{"formula": "RuTeCl", "sg": "P-1", "case": "ordered P-1 structure with 62% unlike-atom pairs", "xc": "PET-MAD-S 1.6 (machine-learned potential)", "remark": "doubtful: it includes the strain energy of another functional's geometry", "relative energy E_rel (reference: C2/m ordering) [meV/atom]": 26.67}
{"formula": "In2BiSe", "sg": "R-3m", "xc": "PET-OMat-S (machine-learned potential)", "relative energy E_rel (reference: C2/m ordering) [meV/atom]": 28.86}
{"formula": "gallium orthoniobate", "sg": "P1", "case": "ordered P1 structure with 65% unlike-atom pairs", "xc": "optB88-vdW", "remark": "doubtful: it includes the strain energy of another functional's geometry", "relative energy E_rel (reference: C2/m ordering) [meV/atom]": 53.69}
{"formula": "Y2SnTe4", "sg": "P1", "case": "Cm order", "xc": "HSE", "relative energy E_rel (reference: C2/m ordering) [meV/atom]": 5.234}